DFT results

Compound  Symmetry  System  Theory  Remark  Result
Pt(MeCp)Me3 adsorbed on bare MgO(100)  -  associative (non-dissociative) adsorption at 0.71 nm⁻²  rev-vdW-DF2//r²SCAN+rVV10  not checked against measurements  adsorption energy (negative if bound) -0.56 eV
Co  Fm-3m  free-standing 1.4 nm thick (111) film, 7 atomic layers  r²SCAN on rescaled PBEsol geometries  -  maximum atomic magnetic moment 1.92 μB; lowest site magnetic moment (largest moment taken as positive) 1.87 μB; net total of the atom-resolved magnetic moments (7-atom cell) 13.27 μB
reaction IrCp(CO)2* + H* → Ir(CO)2* + CpH* on Ir(111)  -  -  RPBE//rev-vdW-DF2  the saddle is only one stage's, and another may be higher; a lower path, on which other bonds change too, may exist; DFT didn't follow the whole path  activation energy Ea (reference: reactants adsorbed separately) 1.15 eV
GeH₄ adsorption on Si(100)-2×1 with a single Cl on each atom of every dimer  -  associative (non-dissociative) adsorption at 0.85 nm⁻²  r²SCAN+rVV10  -  shortest adsorbate-surface Ge(ads)···Cl(surf) contact (non-bonded) 3.69 Å; maximum adsorption-induced Ge–H bond length change 0.002 Å
reactant complex of the gas-phase ligand exchange ZnCl2 + SiH3N(CH3)2 → Zn(N(CH3)2)Cl + SiH3Cl  -  total electron spin 0  PW6B95-D3(BJ)//ωB97X-D3(BJ)  not checked against measurements  H − H(separated reactants) at 298 K -83.3 kJ/mol
gaseous Mo(SiHCl2)Cl3  -  -  ωB97X-D3(BJ)  -  molecular dipole moment 1.67 D
vacancy-compensated Sc-doped Pca2₁ Hf₀.₅Zr₀.₅O₂, Sc on 18.8% of cation sites and vacancies on 4.69% of O sites  -  zero stress, single Hf₁₃Zr₁₃Sc₆O₆₁ SQS, single domain, axis 1 ∥ long axis, axis 3 ∥ P (fluorite reference)  HSE06 hybrid DFT  not checked against measurements; the polar phase is strongly distorted; a more distorted form of the stress-free polar phase is lower; uncertain, as one strain is very soft; functionals disagree widely  piezoelectric strain coefficient d33 5.0 pm/V
[IrCl₄(H₂O)₂] in aqueous solution  -  octahedral, one unpaired electron  ωB97M-V/SMD//B3LYP-D4 with no outer waters  -  HOMO eigenvalue -9.845 eV; lowest virtual orbital energy εL (possibly a diffuse state) -3.166 eV; continuum solvation energy -111.6 kJ/mol; μ 10.54 D
gas-phase reaction HfCp(NMe2)3 + NH3 → HfCp(NH2)(NMe2)2 + HNMe2  -  -  transition-state theory on ωB97M(2)//PBE0-D3(BJ)  not checked against measurements; the barrier from the reactants' complex may be much higher  lg(k′/s⁻¹) at 200 °C and 100 Pa coreactant partial pressure, pseudo-first-order -2.4; lg(k′/s⁻¹) at 300 °C and 100 Pa coreactant partial pressure, pseudo-first-order -1.7; lg(k′/s⁻¹) at 400 °C and 100 Pa coreactant partial pressure, pseudo-first-order -1.1
bare Mo(110)  -  reaction Ru(tmm)(CO)3 → C7H5O3Ru* + H* (by C-H scission; Ru(tmm)(CO)3 = tricarbonyl(trimethylenemethane)ruthenium) at a full inhibitor layer of pyridine (bound by pyridine → C5H4N* + ½ H2; 4.6 per nm²), 1.54 nm² cell, gas at 10 Pa  transition-state theory on optB88-vdW//r²SCAN+rVV10  not checked against measurements; with estimated vibrations  Arrhenius activation energy of the reaction from the adsorbed state at 250 °C 2.40 eV; log10 of the first-order rate constant for reaction of the adsorbed species, in s⁻¹, at 250 °C -12.5; log10 kr (reverse reaction, kr in s⁻¹) at 250 °C 2.0; log10 of the reactive uptake coefficient at 250 °C -25.2
Si₂CN₄  Aea2, No. 41  hydrogen substituting for nitrogen, substitutional site 8b, coordination number 1 with C ligands, mean bond length at the site 1.21 Å  DD-RSH-CAM  a further charge may be stable; the carriers may be the host's own; a charge may not be stable  lowest stable defect charge state -2 e
Pd/InSe monolayer with one upper-face Se monovacancy (one Pd atom, no substrate)  -  -  HSE06+rVV10 on r²SCAN+rVV10 geometries  not checked against measurements  trans-sheet penetration energy barrier measured from the deepest adsorption or binding site 2.25 eV